Calculated properties

Calculations on CdZnGe2P4 (I-4) with DD-RSH-CAM with spin-orbit coupling yield a calculated difference between the lowest direct and fundamental band gaps (E_dir − Eg) in DD-RSH-CAM of 0.05 eV.
With DD-RSH-CAM with spin-orbit coupling, we obtain for LiBa4Lu3H6O6 (Im-3m, cubic) a calculated difference between the lowest direct and fundamental band gaps (E_dir − Eg) in DD-RSH-CAM of 0.40 eV.